Simulation summary

compound & space group & case & expt. & theory & remark & result \\
\hline
Hf2Pd3Au4 & C2/m & - & - & r2SCAN & - & electronic density of states near the Fermi level (within about 0.2 eV) 0.298 states/eV per atom \\
WZnAl2 & Pmm2 & - & - & r2SCAN & - & cell volume per atom 15 Å3/atom \\
rhombohedral CaIn₂S₄ & R3m, rhombohedral & - & CaIn2S4 (Fd-3m): optical gap 2.03 eV (powder, direct, hydrothermal microspheres, UV-Vis DRS Tauc plot) & CAM-B3LYP & - & theoretical direct gap Eg,dir 4.465 eV \\
AsS2 & C2/m & +2% uniaxial strain along [010], other dimensions held & - & PBEsol+D3 & - & theoretical band gap 0.8 eV \\
rhombohedral CaLi₄P₂ & R3̄m, rhombohedral & - & - & PBEsol & - & optical absorption threshold at 10 per micron 2.255 eV; spectral reflectance at 589 nm 36.20 %; 589 nm refractive index 4.020; extinction coefficient κ (λ = 589 nm) 0.068; 193 nm refractive index 1.389; extinction coefficient κ (λ = 193 nm) 2.274 \\
MoSe2 & P-6m2 & at 2 GPa & - & MACE-MPA-0+D3(BJ) (machine-learned potential) & - & cell volume per atom 20 Å3/atom \\
monoclinic OsS₂I₁₂ & C2/m, monoclinic & - & - & rVV10 & - & theoretical band gap 0.0 eV \\
LaNbP2 & R-3m & - & - & LDA & doubtful: it includes the strain energy of another functional's geometry & enthalpy of formation -1.2 eV/atom \\